With r²SCAN+U shifted to the HSE06 gap, we obtain for FeSe3O9 in #9 a refractive index at 589 nm for light polarized along b of 2.00, a refractive index n for 589 nm light polarised at 59° to the c axis of 2.04 and a principal refractive index at 589 nm (29° from a) of 2.32.

With r²SCAN shifted to the HSE06 gap, we obtain for NaPbInF6 in #102 a refractive index for 589 nm light polarised normal to the c axis of 1.56 and a refractive index along the c axis at 589 nm of 1.59.